DFT results

Task: estimate the DFT-r2SCAN result for Ba6CeO8 (Fm-3m) (at 300 K).
Answer: cubic-to-harmonic force ratio in percent at classical thermal displacements 18, four-phonon scattering as a percentage of all scattering of heat-carrying phonons 16 and percent of lattice heat conduction due to interband phonon tunneling 20